First-principles data

Crystal & Space group & Method & Mean Bader basin volume V_Bader of Hf [Å³] & Mean Bader basin volume V_Bader of Au [Å³] & Mean Bader basin volume V_Bader of Zn [Å³] \\
\hline
monoclinic Au6HfZn5 & P2/m & r²SCAN & 12.8 & 20.8 & 11.8 \\